Calculated properties

formula & system & method & remark & result \\
\hline
interstitial O near the interface of amorphous HfO2 on amorphous InGaZn4O7 & 5.1 Å into the amorphous InGaZn4O7 from interface 2, bonded to 2 Ga + 2 Zn at charge 0, bonded to 2 Ga + 2 Zn at charge -2 & TASK & one site in one model; a metastable level in HSE06; the glass itself may hold the carrier; the defect moves or rebonds away from this site; the same calculation in HSE06 missed its lab check & Fermi level above the amorphous InGaZn$_4$O$_7$ VBM at which charge states 0 and -1 have equal formation energy 0.84 eV; Fermi level above the amorphous InGaZn$_4$O$_7$ VBM at which charge states -1 and -2 have equal formation energy 0.48 eV \\
O_i point defect near the interface of a-Al$_2$O$_3$ on a-InGaZn$_4$O$_7$ & z = 4.4 Å into a-Al$_2$O$_3$ (z = 0 at interface 1), nearest bonded atoms 3 Al at q = +2 and 4 Al at q = -2 & r²SCAN & one site in one model; the glass itself may hold the carrier; the defect moves or rebonds away from this site; the same calculation in HSE06 missed its lab check & Fermi level above the amorphous InGaZn$_4$O$_7$ VBM at which charge states 0 and -2 have equal formation energy 0.60 eV \\